At the HSE06+SOC level, mobile electrons in Ga2P3O9F3 (space group P6_3/m, hexagonal) shows a thermopower S with 1e+18 carriers/cm³ at 900 K of -558 uV/K, a thermopower S with 1e+19 carriers/cm³ at 900 K of -361 uV/K and a thermopower S with 1e+20 carriers/cm³ at 900 K of -175 uV/K. At the r²SCAN+SOC level, hole transport in ordered In1.5Al0.5F3 (space group Fmmm, orthorhombic) (remark: The undoped crystal's own electrons and holes change the coefficient by 10 μV/K or more up to 10¹⁸ per cm³ at 900 K, and the second set's often at heavier doping and lower temperature too. Those values hang on the gap, and on giving electrons and holes the same relaxation time. r2SCAN usually makes a gap too narrow. HSE06 gives these bands a gap of 1.75 eV) shows a thermopower S with 1e+18 carriers/cm³ at 900 K of 660 uV/K, a thermopower S with 1e+19 carriers/cm³ at 900 K of 479 uV/K, a thermopower S with 1e+20 carriers/cm³ at 900 K of 284 uV/K and a thermopower S with 1e+21 carriers/cm³ at 900 K of 113 uV/K. At the r²SCAN+SOC level, mobile electrons in dipotassium molybdate (space group C2/m, monoclinic) shows a thermopower S with 1e+18 carriers/cm³ at 900 K of -795 uV/K, a thermopower S with 1e+19 carriers/cm³ at 900 K of -597 uV/K, a thermopower S with 1e+20 carriers/cm³ at 900 K of -399 uV/K and a thermopower S with 1e+21 carriers/cm³ at 900 K of -204 uV/K. At the HSE06+SOC level, mobile electrons in PtIn6Ga2O8 (space group Fm-3m, cubic) shows a thermopower S with 1e+18 carriers/cm³ at 900 K of -412 uV/K, a thermopower S with 1e+19 carriers/cm³ at 900 K of -222 uV/K and a thermopower S with 1e+20 carriers/cm³ at 900 K of -80 uV/K. At the r²SCAN+SOC level, mobile electrons in gallium orthoarsenate (space group C222_1, orthorhombic) shows a thermopower S with 1e+18 carriers/cm³ at 900 K of -538 uV/K, a thermopower S with 1e+19 carriers/cm³ at 900 K of -342 uV/K and a thermopower S with 1e+20 carriers/cm³ at 900 K of -159 uV/K. At the r²SCAN+SOC level, hole transport in CuInSeS (space group I2_12_12_1, orthorhombic) (remark: The undoped crystal's own electrons and holes change the coefficient by 10 μV/K or more up to 10¹⁸ per cm³ at 300 K, up to 10¹⁹ at 600 K and up to 10²⁰ at 900 K, and the second set's often at heavier doping and lower temperature too. Those values, of which some even have their sign reversed, hang on the gap, and on giving electrons and holes the same relaxation time. r2SCAN usually makes a gap too narrow. HSE06 gives these bands a gap of 0.97 eV) shows a thermopower S with 1e+18 carriers/cm³ at 900 K of -89 uV/K, a thermopower S with 1e+19 carriers/cm³ at 900 K of -16 uV/K, a thermopower S with 1e+20 carriers/cm³ at 900 K of 301 uV/K and a thermopower S with 1e+21 carriers/cm³ at 900 K of 168 uV/K. At the HSE06+SOC level, hole transport in BiOS (space group I4/mmm, tetragonal) shows a thermopower S with 1e+18 carriers/cm³ at 900 K of 375 uV/K, a thermopower S with 1e+19 carriers/cm³ at 900 K of 563 uV/K, a thermopower S with 1e+20 carriers/cm³ at 900 K of 372 uV/K and a thermopower S with 1e+21 carriers/cm³ at 900 K of 176 uV/K. According to r²SCAN+SOC, holes in AgHg2AlTe4 (space group I-42m) (remark: The undoped crystal's own electrons and holes change the coefficient by 10 μV/K or more up to 10¹⁸ per cm³ at 600 K and up to 10¹⁹ at 900 K, and the second set's often at heavier doping and lower temperature too. Those values, of which some even have their sign reversed, hang on the gap, and on giving electrons and holes the same relaxation time. r2SCAN usually makes a gap too narrow. HSE06 gives these bands a gap of 0.74 eV) has a thermopower S with 1e+18 carriers/cm³ at 900 K of -116 uV/K, a thermopower S with 1e+19 carriers/cm³ at 900 K of 291 uV/K, a thermopower S with 1e+20 carriers/cm³ at 900 K of 244 uV/K and a thermopower S with 1e+21 carriers/cm³ at 900 K of 96 uV/K. At the r²SCAN+SOC level, mobile electrons in lithium orthoniobate (space group Pmn2_1, orthorhombic) (remark: The electrons are so heavy that they may hop rather than move in bands, which the calculation assumes) shows a thermopower S with 1e+18 carriers/cm³ at 900 K of -857 uV/K, a thermopower S with 1e+19 carriers/cm³ at 900 K of -659 uV/K, a thermopower S with 1e+20 carriers/cm³ at 900 K of -461 uV/K and a thermopower S with 1e+21 carriers/cm³ at 900 K of -263 uV/K. According to r²SCAN+SOC, hole transport in CaRhF5 (space group C2/c, monoclinic) (remark: The undoped crystal's own electrons and holes change the coefficient by 10 μV/K or more up to 10¹⁹ per cm³ at 900 K, and the second set's often at heavier doping and lower temperature too. Those values, of which some even have their sign reversed, hang on the gap, and on giving electrons and holes the same relaxation time. r2SCAN usually makes a gap too narrow. HSE06 gives these bands a gap of 3.11 eV; The holes are so heavy that they may hop rather than move in bands, which the calculation assumes) has a thermopower S with 1e+18 carriers/cm³ at 900 K of -391 uV/K, a thermopower S with 1e+19 carriers/cm³ at 900 K of 565 uV/K, a thermopower S with 1e+20 carriers/cm³ at 900 K of 442 uV/K and a thermopower S with 1e+21 carriers/cm³ at 900 K of 244 uV/K. According to HSE06+SOC, hole transport in ordered SnSe0.5S1.5 (space group Cm, monoclinic) has a thermopower S with 1e+18 carriers/cm³ at 900 K of 753 uV/K, a thermopower S with 1e+19 carriers/cm³ at 900 K of 554 uV/K, a thermopower S with 1e+20 carriers/cm³ at 900 K of 358 uV/K and a thermopower S with 1e+21 carriers/cm³ at 900 K of 174 uV/K. At the r²SCAN+SOC level, electrons in CaSn5Se6 (space group C2/m) (remark: The undoped crystal's own electrons and holes change the coefficient by 10 μV/K or more up to 10¹⁹ per cm³ at 600 K and up to 10¹⁹ at 900 K, and the second set's often at heavier doping and lower temperature too. Those values hang on the gap, and on giving electrons and holes the same relaxation time. r2SCAN usually makes a gap too narrow. HSE06 gives these bands a gap of 0.35 eV) shows a thermopower S with 1e+18 carriers/cm³ at 900 K of -2 uV/K, a thermopower S with 1e+19 carriers/cm³ at 900 K of -152 uV/K, a thermopower S with 1e+20 carriers/cm³ at 900 K of -203 uV/K and a thermopower S with 1e+21 carriers/cm³ at 900 K of -77 uV/K. According to r²SCAN+SOC, mobile electrons in rubidium calcium bromide (space group Pnma, orthorhombic) has a thermopower S with 1e+18 carriers/cm³ at 900 K of -615 uV/K, a thermopower S with 1e+19 carriers/cm³ at 900 K of -421 uV/K, a thermopower S with 1e+20 carriers/cm³ at 900 K of -253 uV/K and a thermopower S with 1e+21 carriers/cm³ at 900 K of -132 uV/K. At the r²SCAN+SOC level, holes in Y2ZnSe4 (space group Fd-3m) (remark: The undoped crystal's own electrons and holes change the coefficient by 10 μV/K or more up to 10¹⁸ per cm³ at 600 K and up to 10¹⁹ at 900 K, and the second set's often at heavier doping and lower temperature too. Those values, of which some even have their sign reversed, hang on the gap, and on giving electrons and holes the same relaxation time. r2SCAN usually makes a gap too narrow. HSE06 gives these bands a gap of 0.91 eV) shows a thermopower S with 1e+18 carriers/cm³ at 900 K of -82 uV/K, a thermopower S with 1e+19 carriers/cm³ at 900 K of 352 uV/K, a thermopower S with 1e+20 carriers/cm³ at 900 K of 261 uV/K and a thermopower S with 1e+21 carriers/cm³ at 900 K of 105 uV/K. According to HSE06+SOC, holes in Na4OBr2 (space group I4/mmm) (remark: The holes are so heavy that they may hop rather than move in bands, which the calculation assumes) has a thermopower S with 1e+18 carriers/cm³ at 900 K of 867 uV/K, a thermopower S with 1e+19 carriers/cm³ at 900 K of 668 uV/K, a thermopower S with 1e+20 carriers/cm³ at 900 K of 470 uV/K and a thermopower S with 1e+21 carriers/cm³ at 900 K of 271 uV/K. At the r²SCAN+SOC level, hole transport in InSb3S6 (space group P2_1/m, monoclinic) (remark: The undoped crystal's own electrons and holes change the coefficient by 10 μV/K or more up to 10¹⁸ per cm³ at 900 K, and the second set's often at heavier doping and lower temperature too. Those values hang on the gap, and on giving electrons and holes the same relaxation time. r2SCAN usually makes a gap too narrow. HSE06 gives these bands a gap of 1.72 eV) shows a thermopower S with 1e+18 carriers/cm³ at 900 K of 704 uV/K, a thermopower S with 1e+19 carriers/cm³ at 900 K of 532 uV/K, a thermopower S with 1e+20 carriers/cm³ at 900 K of 335 uV/K and a thermopower S with 1e+21 carriers/cm³ at 900 K of 145 uV/K.